Q: What does r2SCAN meta-GGA give for a Ga atom (bonded to 4 O at 1.79 to 1.91 Å) in indium gallium oxide (amorphous, 1 In per 5 Ga) (defect-free, quenched sample 1) (remark: such values missed their lab check; a learned potential made the glass)?
A: The gallium-71 quadrupolar coupling C_Q is 23.0 MHz and the quadrupolar asymmetry parameter η_Q is 0.48.